Task: estimate the r²SCAN+rVV10 result for one F atom on free-standing monolayer h-BN with a single N vacancy (the relaxed defect's two sides differ, and one is called the upper, at the transition state for passing through).
Answer: height above the mid-plane of the sheet -0.02 angstrom, Bader charge q on the F atom -0.89 e, local moment of F in the PAW sphere 0.00 μ_B, shortest guest–sheet F–B distance 1.40 angstrom, largest shift in position of a sheet atom 0.76 angstrom and substrate deformation energy 2.25 eV

Task: estimate the rev-vdW-DF2 result for one V atom on free-standing monolayer 1H-TaS2 with O in place of one S of the upper face (at the transition state for passing through).
Answer: height relative to the layer mid-plane (negative below) -0.17 angstrom, V Bader charge 1.16 e, m_Hirshfeld(V) 0.00 μ_B, spin moment of the whole cell (N↑ − N↓) 0.0 μ_B, shortest V–O distance d_min 1.90 angstrom and shortest V–S distance d_min 2.26 angstrom

Q: What does r²SCAN+rVV10 give for one gallium atom on free-standing monolayer 1H-WS2 with oxygen in place of one sulfur of the upper face (TS for passing through the sheet)?
A: The height relative to the layer mid-plane (negative below) is -1.41 angstrom, the Ga Bader charge is 0.79 e, the m_Hirshfeld(Ga) is 0.01 μ_B, the spin moment of the whole cell (N↑ − N↓) is 1 μ_B, the shortest Ga–S distance d_min is 2.10 angstrom and the shortest Ga–W distance d_min is 2.35 angstrom.